With PBEsol, we obtain for Mo at the coincidence interface between Ir(111) and bcc Ta(110) (0.77 nm² of interface per solute atom, supercell with 6:5 surface cells, rotation angle 19.5°, in-plane strains in Ta of 0.8% and -1.3%) (remark: the same calculation in r2SCAN missed its lab check; an idealized interface, with no sites tried inside the Ta; the conductor would break within itself first) a Rice-Wang change in the work of separation per solute atom (negative if embrittling) (solute on the Ta fracture surface) of 2.50 eV.

With TASK, we obtain for O vacancy with 2 added H atoms near the monoclinic HfO$_2$(001)/amorphous SiO$_2$ interface (2.5 Å from interface 1 in m-HfO$_2$) (remark: one site in one model; a metastable level in HSE06; the passivant doesn't stay bonded at the defect; its depth differs with its charge; the same calculation in HSE06 missed its lab check) a transition level above valence band of monoclinic HfO2 (+4/+3) of 2.53 eV and a transition level above valence band of monoclinic HfO2 (+3/+2) of 0.60 eV.